r²SCAN-L run on IrHfCa (space group #129), Ti_{Hf} center, 1 in 8 finished: density of states within about 0.4 eV of the Fermi energy = 0.900 states/eV per atom
r²SCAN+rVV10 run on In4NAs3 (space group #38), P_{As} center (site 1 of 2), 1 in 12 finished: density of states within about 0.4 eV of the Fermi energy = 0.148 states/eV per atom
PBEsol+D3(BJ) run on Sn4Se3S2 (space group #8) finished: density of states within about 0.4 eV of the Fermi energy = 0.431 states/eV per atom
DFT (PBEsol) run on CaCuW2O8 (space group P-1), P substituting for O (site 4 of 4), 1 in 32 finished: energy of substitution = 4.68 eV
rMGGAC run on RuB2, (110) slab, about 7 Å thick, with C for the outermost B finished: density of states within about 0.2 eV of the Fermi energy = 0.333 states/eV per atom
PET-OMat-S (machine-learned potential) run on Ti2NbMo3 (space group Amm2) finished: volume per atom = 16.3 Å³ per atom
AM05 run on ordered ZrRhIn0.5Ga0.5 (space group #38) (remark: doubtful: it includes the strain energy of another functional's geometry) finished: formation energy referenced to the P-6m2 phases of ZrRhGa and ZrRhIn = 22.39 meV per atom
DFT (r2SCAN) run on Os4SiGe3 (space group R3) finished: volume per atom = 14.5 Å³ per atom